Computed values

GGA-PBE predicts that Mo in Im-3m (+3% uniaxial strain along [111]) has a ρλ figure of merit for basal-plane transport of 5.982 10⁻¹⁶ Ω m² and a c-axis resistivity–mean free path product of 5.851 10⁻¹⁶ Ω m².